DFT results

According to TM, rhombohedral CdIrF6 (R-3) has a largest spin moment on one atom of 0.726 μB. According to WC, orthorhombic Hf3NiP (Cmcm) (remark: doubtful: it includes the strain energy of another functional's geometry) has an energy of formation of -0.7 eV per atom.